RPBE on rescaled r2SCAN geometries run on one additional S atom incorporated in an amorphous Ta4N5 matrix, mean over configurations, site fraction ½ on the most stable site, ideal triplet S2 gas reservoir (remark: not checked against measurements; a most stable site has a host atom moved to another place, and a lower one may have been missed; a site's energy may be too low, if the glass itself settled; a learned potential made the glass) finished: log10 gas pressure (bar, 25 °C) = -35.8, log10 gas pressure (bar, 100 °C) = -26.5, log10 gas pressure (bar, 400 °C) = -10.3
RPBE on rescaled r2SCAN geometries run on one additional O atom incorporated in an amorphous Ru50Zr50 matrix, mean over configurations, site fraction ½ on the most stable site, ideal triplet O2 gas reservoir (remark: not checked against measurements; a most stable site has a host atom moved to another place, and a lower one may have been missed; a learned potential made the glass) finished: log10 gas pressure (bar, 25 °C) = -132.6, log10 gas pressure (bar, 100 °C) = -104.1, log10 gas pressure (bar, 400 °C) = -53.7
r2SCAN run on an extra N atom in amorphous TaC, mean over cells, most stable site half filled in equilibrium with ideal N2 gas (remark: not checked against measurements; the glass itself settled at a site, which makes this unsure; a cell of the glass isn't fully settled; a most stable site has a host atom moved to another place, and a lower one may have been missed; a site's energy may be too low, if the glass itself settled; a learned potential made the glass) finished: log10 gas pressure (bar, 25 °C) = -56.9, log10 gas pressure (bar, 100 °C) = -43.7, log10 gas pressure (bar, 400 °C) = -20.3
RPBE on rescaled r2SCAN geometries run on one additional H atom incorporated in an amorphous Ru80P20 matrix, average over simulation cells, lowest-energy site half occupied, in equilibrium with H2 treated as an ideal gas (remark: the same calculation in r2SCAN missed its lab check on diffusion barriers; a learned potential made the glass) finished: log10 gas pressure (bar, 25 °C) = 10.8, log10 gas pressure (bar, 100 °C) = 10.0, log10 gas pressure (bar, 400 °C) = 8.5
r2SCAN run on one additional Cl atom incorporated in an amorphous Ti42Si8N50 matrix, average over simulation cells, lowest-energy site half occupied, in equilibrium with Cl2 treated as an ideal gas (remark: not checked against measurements; a most stable site has a host atom moved to another place, and a lower one may have been missed; the glass itself settled at a site, which makes this unsure; a site's energy may be too low, if the glass itself settled; a learned potential made the glass) finished: log10 gas pressure (bar, 25 °C) = -59.1, log10 gas pressure (bar, 100 °C) = -45.4, log10 gas pressure (bar, 400 °C) = -21.2